When AlY2Si2 (Immm) is calculated with r2SCAN meta-GGA, the density of states N(E) averaged over approximately EF ± 0.2 eV is 0.442 states/eV per atom.

When ordered Zr0.5Ti0.5TaSi2 (Pmm2) is calculated with DFT-LDA, the density of states N(E) averaged over approximately EF ± 0.2 eV is 0.500 states/eV per atom.

When HgPtSeTe (P4/mmm) (fixed PtPbSeTe cell) is calculated with SCAN, the density of states N(E) averaged over approximately EF ± 0.2 eV is 0.546 states/eV per atom and the mean Fermi velocity ⟨vF⟩ is 8.505 10⁵ m/s.

When MnVTa2 (P2/m) ((001) biaxial strain, ε = -2%) is calculated with DFT (PBE), the density of states N(E) averaged over approximately EF ± 0.2 eV is 1.004 states/eV per atom, the mean Fermi velocity ⟨vF⟩ is 3.623 10⁵ m/s and the average in-plane stress (tensile positive) is -5.155 GPa.

When Zr2N (P42/mnm) (+2.4% uniaxial strain along [001]) is calculated with r2SCAN meta-GGA, the density of states N(E) averaged over approximately EF ± 0.2 eV is 0.461 states/eV per atom, the strain energy is 9.085 meV per atom and the uniaxial tensile stress (negative in compression) is 7.496 GPa.

We ran DFT-LDA on AlTiBi2O6 (Fm-3m) (remark: doubtful) and found that its density of states N(E) averaged over approximately EF ± 0.2 eV is 0.309 states/eV per atom.

We ran r2SCAN+rVV10 on tungsten mononitride (WN) (P63mc) ((10-10) biaxial strain, ε = +2.4%) and found that its density of states N(E) averaged over approximately EF ± 0.2 eV is 0.603 states/eV per atom and its mean Fermi velocity ⟨vF⟩ is 4.350 10⁵ m/s.

We ran r2SCAN meta-GGA on BiAu2 (P63/mmc) (under 0.5 GPa pressure) and found that its density of states N(E) averaged over approximately EF ± 0.2 eV is 0.348 states/eV per atom.

We ran DFT (PBEsol) on eta-Sn4Au (Ccce) ((001) biaxial strain, ε = +0.5%) and found that its density of states N(E) averaged over approximately EF ± 0.2 eV is 0.442 states/eV per atom, its strain energy is 0.332 meV per atom and its average in-plane stress (tensile positive) is 0.497 GPa.

We ran SCAN on WTaTi2N4 (P3m1) ((0001) biaxial strain, ε = -1.5%) and found that its density of states N(E) averaged over approximately EF ± 0.2 eV is 0.378 states/eV per atom.

When Ti2NbVN4 (R3m) (+3% biaxial strain in the (10-10) plane) is calculated with RPBE, the density of states N(E) averaged over approximately EF ± 0.2 eV is 0.562 states/eV per atom.

We ran AM05 on ordered Zr0.5Ti0.5Ge (Amm2) and found that its density of states N(E) averaged over approximately EF ± 0.2 eV is 0.469 states/eV per atom.

When PtMoSe4 (P-6m2) is calculated with LDA (VWN), the density of states N(E) averaged over approximately EF ± 0.2 eV is 0.570 states/eV per atom.

When CdSiAsCl (P3m1) is calculated with DFT-LDA (remark: doubtful), the density of states N(E) averaged over approximately EF ± 0.2 eV is 0.255 states/eV per atom.

We ran PBE+rVV10L on Sn2In2Pd3Co3 (Pmm2) (fixed Co3Pd3In2Bi2 cell) and found that its density of states N(E) averaged over approximately EF ± 0.2 eV is 0.902 states/eV per atom, its spin polarization ratio near the Fermi energy is -38.44 % and its maximum atom-resolved spin moment is 1.324 Bohr magnetons.

We ran DFT (PBE) on Co2VGe (Fm-3m) and found that its density of states N(E) averaged over approximately EF ± 0.2 eV is 0.863 states/eV per atom, its mean Fermi velocity ⟨vF⟩ is 1.855 10⁵ m/s, its spin polarization ratio near the Fermi energy is 73.35 % and its maximum atom-resolved spin moment is 1.062 Bohr magnetons.

When PtPdHg2 (C2/m) is calculated with DFT (PBE), the density of states N(E) averaged over approximately EF ± 0.2 eV is 0.409 states/eV per atom and the mean Fermi velocity ⟨vF⟩ is 6.905 10⁵ m/s.

When Pd6GeSi2 (P-6) (under 9 GPa pressure) is calculated with PW91, the density of states N(E) averaged over approximately EF ± 0.2 eV is 0.231 states/eV per atom.

When Pb2TiBeSr (P4/nmm) (biaxially strained by +1.5% in the (001) plane, cell otherwise fixed) is calculated with MS2 (remark: doubtful), the density of states N(E) averaged over approximately EF ± 0.2 eV is 0.487 states/eV per atom and the maximum atom-resolved spin moment is 1.305 Bohr magnetons.

When CrZr2B2 (P4/mbm) ((001) biaxial strain, ε = +1%) is calculated with DFT (PBE) (remark: not the ground state), the density of states N(E) averaged over approximately EF ± 0.2 eV is 0.717 states/eV per atom, the spin polarization ratio near the Fermi energy is -47.88 %, the maximum atom-resolved spin moment is 1.034 Bohr magnetons, the strain energy is 2.915 meV per atom and the average in-plane stress (tensile positive) is 3.504 GPa.

When FePd2LiO4 (C2/m) ((010) biaxial strain, ε = +1%) is calculated with DFT (PBEsol), the density of states N(E) averaged over approximately EF ± 0.2 eV is 0.420 states/eV per atom, the spin polarization ratio near the Fermi energy is -18.11 %, the maximum atom-resolved spin moment is 1.910 Bohr magnetons, the strain energy is 2.342 meV per atom and the average in-plane stress (tensile positive) is 3.810 GPa.

We ran DFT (PBE) on Ta2W (P-3m1) and found that its density of states N(E) averaged over approximately EF ± 0.2 eV is 0.983 states/eV per atom.

When PbSiBi2 (R3m) is calculated with PBE+D3(BJ), the density of states N(E) averaged over approximately EF ± 0.2 eV is 0.529 states/eV per atom and the mean Fermi velocity ⟨vF⟩ is 7.933 10⁵ m/s.

We ran r2SCAN meta-GGA on Ta5NbN3 (Cm) and found that its density of states N(E) averaged over approximately EF ± 0.2 eV is 0.324 states/eV per atom.